Calculated properties

C26H42Si2 (P-1) by r2SCAN+rVV10 -> effective mass of conduction electrons along a direction inclined 22° to the reciprocal lattice vector a* 6.2 m0, electron effective mass at 25° from [1−1−1] 18 m0, electron effective mass at 21° from [01−1] 34 m0
C17H18O5 (C2, #5) by HSE06 -> theoretical direct band gap 3.70 eV, theoretical E_g^SOC 3.69 eV
H1 Si1 Sr1 (R-3m, #166) by r2SCAN -> absorptive part of the interband relative permittivity at 3 eV 6.6, absorptive part of the interband relative permittivity at 5 eV 5.9
Ge5 Li4 O12 (P-1, #2) by r2SCAN -> energy separation between the two highest valence bands 0.00 eV
Ni15 Pd1 Zn4 (P4/mmm, #123) by r2SCAN -> zz component of the Pd electric-field-gradient tensor in its principal axis system -1.16 ×10²¹ V/m², (V_xx − V_yy)/V_zz at the Pd site 0.00, Pd quadrupolar coupling constant C_Q (absolute value) 18.5 MHz, highest Pd NQR frequency 5.54 MHz
Al1 Co4 Zr1 (F-43m, #216) by r2SCAN -> absorptive part of the interband relative permittivity at 3 eV 18, absorptive part of the interband relative permittivity at 5 eV 10
K3 O8 Ta2 Y1 (P-3m1, #164) by r2SCAN -> valence-band hole effective mass within the ab plane 4.4 m0, m*_h,∥c 4.5 m0
Ag4 Al1 Mg3 (I4/mmm, #139) by r2SCAN -> product of resistivity and electron mean free path along the least favourable axis 18.7 ×10⁻¹⁶ Ω m²
Pa2 Pu1 Rb3 Te6 (C2/m, #12) by r2SCAN+rVV10 -> d_NN(Pa–Te) 3.14 Å, d_NN(Pu–Te) 3.21 Å, d_NN(Rb–Te) 3.59 Å
Ge2 Mg1 O6 Sr1 (C2/c, #15) by r2SCAN -> hole effective mass at 9° from [10−1] 2.9 m0, hole effective mass at 25° from [101] 13 m0, hole effective mass along [010] 17 m0
C2 Hf1 Zr2 (Immm, #71) by r2SCAN -> average QTAIM atomic volume of Hf 17.5 Å³, average QTAIM atomic volume of Zr 14.8 Å³, average QTAIM atomic volume of C 15.0 Å³
Hf1 Nb1 S4 (C2/m, #12) by r2SCAN+rVV10 -> total DOS at the Fermi energy calculated with SOC 0.39 per eV per atom, cohesive energy including spin-orbit coupling 5.66 eV atom⁻¹
Al4 Au3 Ca2 Cu1 (P-4m2, #115) by r2SCAN -> formation energy from the elements -0.60 eV atom⁻¹
In11 La3 Pt1 (P4/mmm, #123) by r2SCAN -> atomic volume 25.9 Å³ per atom
Y6Pd5Au (Immm) by r2SCAN -> free-carrier plasma energy without interband screening 5.86 eV, lowest principal unscreened plasma frequency 5.63 eV, first (lowest) plasmon energy 11.11 eV, localized surface plasmon resonance quality factor −ε_1/ε_2 at 633 nm 0.66, solar absorptance at zero transmittance 39 %, visible light transmittance of a 10 nm film 51 %
Ir2 Pt1 Ti3 (Cmmm, #65) by r2SCAN -> formation energy from the elements -0.94 eV atom⁻¹
AuF (Pnma) by r2SCAN+rVV10 -> solar absorptance at zero transmittance 67 %, visible light transmittance of a 10 nm film 51 %, energy width ΔE of the hyperbolic window 0.00 eV, average interband ε₂ between 800 and 2500 nm 4.1
In4GaBi (Immm) by r2SCAN -> In 5s contribution to N(E_F) in states per eV per In atom 0.14, In 5p contribution to N(E_F) in states per eV per In atom 0.27, Ga 4s contribution to N(E_F) in states per eV per Ga atom 0.077, Ga 4p contribution to N(E_F) in states per eV per Ga atom 0.29, Bi 6s contribution to N(E_F) in states per eV per Bi atom 0.048, Bi 6p contribution to N(E_F) in states per eV per Bi atom 0.42
Li3Tl2RhO6 (C2/m) by r2SCAN shifted to the HSE06 gap -> refractive index n (λ → ∞) 2.49, ε_∞ 6.19, RI at 589 nm 2.89, Δn (long-wavelength limit) 0.528, Δn(589 nm) 0.950, direct absorption onset at α = 1 μm⁻¹ 2.16 eV
Na3Sc2NpS6 (C2/m) by r2SCAN -> electron effective mass along b 0.71 m0, m_e* along a 0.79 m0, effective electron mass along c* 1.1 m0
Bi2 La1 Mg1 (P4/nmm, #129) by r2SCAN+rVV10 -> log-log slope of magnetic moment versus volume 0.33, modulus of hydrostatic compression 49.9 GPa
Al2 Sr1 Zn1 (Cmcm, #63) by r2SCAN -> zz component of the Sr electric-field-gradient tensor in its principal axis system 4.47 ×10²¹ V/m², (V_xx − V_yy)/V_zz at the Sr site 0.71, Sr quadrupolar coupling constant C_Q (absolute value) 33.0 MHz, highest Sr NQR frequency 5.27 MHz, zz component of the Zn electric-field-gradient tensor in its principal axis system -2.25 ×10²¹ V/m², (V_xx − V_yy)/V_zz at the Zn site 0.61
La6Ge2Se3S (C2/m) by r2SCAN+rVV10 -> product of resistivity and electron mean free path along the least favourable axis 30.0 ×10⁻¹⁶ Ω m²
Cu4 La2 Zn5 (Fmmm, #69) by r2SCAN -> L* value 80, colour parameter a* 2, yellowness (b*) 3, metric chroma C*_ab 3